Simulation summary

crystal & symmetry & case & functional & remark & result \\
\hline
wurtzite AlN & P63mc & -4.5% biaxial strain in the (11-20) plane, other dimensions held & PBE & - & mean nearest-neighbour distance 1.842 Å; minimum first-shell distance around Al 1.842 Å; maximum first-shell Al–neighbour separation r_max 1.857 Å \\
trigonal HfZr3CN3 & P3m1 & +1.5% [1-100]/[0001] shear strain & r2SCAN & - & mean nearest-neighbour distance 2.268 Å; minimum first-shell distance around Zr 2.272 Å; maximum first-shell Zr–neighbour separation r_max 2.385 Å \\
monoclinic W2Hf2S7Se & Pm & using the W2Mo2S7Se cell parameters & r2SCAN+D3(BJ) & - & mean nearest-neighbour distance 2.421 Å; mean bond length between the Hf site and its 6 nearest neighbours 2.497 Å \\
trigonal ordered Sn0.5Si0.125Ge0.375 & P3m1 & under biaxial strain of +3% in the (0001) plane, other dimensions fixed & PBEsol & - & mean nearest-neighbour distance 2.609 Å; minimum first-shell distance around Ge 2.485 Å; maximum first-shell Ge–neighbour separation r_max 2.691 Å \\
GeTaVS6 & - & free-standing 2D crystal, ΔL/L0 = +6% along the in-plane direction orthogonal to a shortest lattice vector, other dimensions clamped & LDA & - & mean nearest-neighbour distance 2.365 Å; vertical distance between the top and bottom atoms 2.754 Å; minimum first-shell distance around Ge 2.407 Å; maximum first-shell Ge–neighbour separation r_max 2.514 Å \\
hexagonal AlWN2 & P-6m2 & using the VWN2 cell parameters & r2SCAN & - & mean nearest-neighbour distance 2.116 Å; mean bond length between the Al site and its 6 nearest neighbours 2.077 Å \\
Sn2SSe2Te & P3m1 & on the lattice of Mo2SSe2Te & PBE+D3(BJ) & - & mean nearest-neighbour distance 2.695 Å; mean bond length between the Sn site and its 6 nearest neighbours 2.818 Å \\
spinel CdIn2O4 & Fd-3m & +2.4% biaxial strain in the (001) plane, other dimensions held & PBE & - & mean nearest-neighbour distance 2.238 Å; minimum first-shell distance around In 2.230 Å; maximum first-shell In–neighbour separation r_max 2.255 Å \\
monoclinic PdPtNi2Si4 & Pm & [010] axis strained by +4.5%, remaining dimensions unchanged & r2SCAN & - & mean nearest-neighbour distance 2.373 Å; minimum first-shell distance around Si 2.358 Å; maximum first-shell Si–neighbour separation r_max 2.796 Å \\
Co2Pt3Ni & C2/m & -1.5% biaxial strain in the (001) plane, other dimensions held & PBEsol & - & mean nearest-neighbour distance 2.559 Å; minimum first-shell distance around Co 2.540 Å; maximum first-shell Co–neighbour separation r_max 2.699 Å \\
tetragonal HfZrGe2O8 & I-4 & under biaxial strain of +1.5% in the (001) plane, other dimensions fixed & PBEsol & - & mean nearest-neighbour distance 1.856 Å; minimum first-shell distance around Hf 2.152 Å; maximum first-shell Hf–neighbour separation r_max 2.261 Å \\
In2Ga4Se3S3 & - & free-standing 2D crystal, uniaxially strained by +6% along a shortest lattice vector, transverse dimensions unchanged & PBEsol & - & mean nearest-neighbour distance 2.424 Å; vertical distance between the top and bottom atoms 4.837 Å; maximum first-shell Ga–neighbour separation r_max 2.606 Å \\
monoclinic Hf2Pt2S7Se & Cm & using the Hf2Sn2S7Se cell parameters & r2SCAN & - & mean nearest-neighbour distance 2.459 Å; mean bond length between the Pt site and its 6 nearest neighbours 2.455 Å \\
rhombohedral ordered NiGe0.25Si0.75 & R3 & +1.2% [11-20]/[0001] shear strain & PBEsol & - & mean nearest-neighbour distance 2.359 Å; minimum first-shell distance around Si 2.336 Å; maximum first-shell Si–neighbour separation r_max 2.846 Å \\
tetragonal PbAlS2F & P4/mmm & +2.25% [001]/[100] shear strain & PBEsol & - & mean nearest-neighbour distance 2.309 Å; minimum first-shell distance around Al 1.876 Å; maximum first-shell Al–neighbour separation r_max 1.876 Å \\
Tl2CO & P3m1 & on the lattice of In2CO & PBEsol & - & mean nearest-neighbour distance 2.186 Å; mean bond length between the Tl site and its 4 nearest neighbours 2.204 Å \\
orthorhombic Ru2TiAl3 & Pmmm & using the Ru2CoAl3 cell parameters & PBE & - & mean nearest-neighbour distance 2.502 Å; mean bond length between the Ti site and its 8 nearest neighbours 2.609 Å \\
monoclinic RuVO4 & P21/c & using the RuNbO4 cell parameters & PBEsol & - & mean nearest-neighbour distance 2.002 Å; mean bond length between the V site and its 6 nearest neighbours 2.000 Å \\
NbSSe & - & free-standing 2D crystal, +1% in-plane biaxial strain & PBEsol & - & mean nearest-neighbour distance 2.506 Å; vertical distance between the top and bottom atoms 3.199 Å; minimum first-shell distance around Nb 2.458 Å; maximum first-shell Nb–neighbour separation r_max 2.603 Å \\
GeSSe & - & free-standing 2D crystal, +1.5% in-plane biaxial strain & PBE & - & mean nearest-neighbour distance 2.511 Å; vertical distance between the top and bottom atoms 2.882 Å; minimum first-shell distance around Ge 2.483 Å; maximum first-shell Ge–neighbour separation r_max 2.565 Å \\
TiZrN2 & P-6m2 & +3% biaxial strain in the (10-10) plane, other dimensions held & LDA & - & mean nearest-neighbour distance 2.178 Å; minimum first-shell distance around Ti 2.154 Å; maximum first-shell Ti–neighbour separation r_max 2.202 Å \\
Mn2SbPb & P-6m2 & +2% biaxial strain in the (0001) plane, other dimensions held & PBE & - & mean nearest-neighbour distance 2.817 Å; minimum first-shell distance around Pb 2.846 Å; maximum first-shell Pb–neighbour separation r_max 2.846 Å \\
gaspéite (nickel(II) carbonate) & - & under biaxial strain of +1% in the (0001) plane, other dimensions fixed & r2SCAN & - & mean nearest-neighbour distance 1.450 Å; minimum first-shell distance around C 1.292 Å; maximum first-shell C–neighbour separation r_max 1.292 Å \\
CdGe2I6 & P-3m1 & +0.75% shear strain between [11-20] and [1-100] & rev-vdW-DF2 & - & mean nearest-neighbour distance 3.013 Å; minimum first-shell distance around Cd 3.003 Å; maximum first-shell Cd–neighbour separation r_max 3.013 Å \\
AsI3 & R-3 & +1.6% uniaxial strain along [1-100] & r2SCAN+D3(BJ) & doubtful & mean nearest-neighbour distance 2.662 Å; minimum first-shell distance around As 2.661 Å; maximum first-shell As–neighbour separation r_max 3.246 Å \\
rhombohedral ordered Si0.5Ge0.25Sn0.25 & R3m & [1-100] axis strained by +2.4%, remaining dimensions unchanged & r2SCAN & - & mean nearest-neighbour distance 2.469 Å; minimum first-shell distance around Si 2.411 Å; maximum first-shell Si–neighbour separation r_max 2.611 Å \\
TiSi3C4 & P3m1 & on the lattice of ZrSi3C4 & PBEsol & - & mean nearest-neighbour distance 1.943 Å; mean bond length between the Ti site and its 4 nearest neighbours 2.040 Å \\
tetragonal Cu3VO4 (copper(I) vanadate) & I-42m & [100] axis strained by +3%, remaining dimensions unchanged & PBE & - & mean nearest-neighbour distance 1.890 Å; minimum first-shell distance around V 1.782 Å; maximum first-shell V–neighbour separation r_max 1.782 Å \\
tetragonal BaCaHf2O6 & P4/mmm & using the SrCaHf2O6 cell parameters & PBEsol & - & mean nearest-neighbour distance 2.206 Å; mean bond length between the Ba site and its 12 nearest neighbours 2.903 Å \\
Janus MoSSe & P3m1 & using the GeSSe cell parameters & rev-vdW-DF2 & - & mean nearest-neighbour distance 2.509 Å; mean bond length between the Mo site and its 6 nearest neighbours 2.534 Å \\
hexagonal FePtNi2 & P-6m2 & [1-100] axis strained by +2.4%, remaining dimensions unchanged & PBE & - & mean nearest-neighbour distance 2.525 Å; minimum first-shell distance around Fe 2.488 Å; maximum first-shell Fe–neighbour separation r_max 2.683 Å \\
monoclinic YGaAlN3 & Cm & [100] axis strained by +3%, remaining dimensions unchanged & PBE & - & mean nearest-neighbour distance 2.000 Å; minimum first-shell distance around Ga 1.972 Å; maximum first-shell Ga–neighbour separation r_max 2.025 Å \\